Simulation summary

amorphous InGaZnO4, O atom (bonded to 1 In and 2 Ga; 3.43 Å from the defect) at interstitial H (charge +1; as a hydroxyl; nearest metals Ga at 2.5 Å, Zn at 2.5 Å, Zn at 2.7 Å, Ga at 2.8 Å and Ga at 3.0 Å) | HSE06 on r²SCAN geometries (remark: such values missed their lab check; a learned potential made the glass; includes a lasting rearrangement of the glass) | quadrupole coupling C_Q of ¹⁷O 5.81 MHz
methylated amorphous SiO2 (a model of SiOCH), with 2.8 Si-CH3 and 1.4 OH per nm², tricarbonyl(trimethylenemethane)ruthenium adsorbed on a full inhibitor layer of octylphosphonic acid (bound by OctPO3H2 + OH* → PC8H18O3* + H2O; 0.7 per nm²), 1.45 nm² cell, gas at 10 Pa | transition-state theory on ωB97M-V//r²SCAN+rVV10 (remark: not checked against measurements; one patch of a glass that a learned potential made; the slab may have a lower form; with estimated vibrations) | log10 of the equilibrium fractional coverage by the intact molecule, ignoring reactions (250 °C) -7.8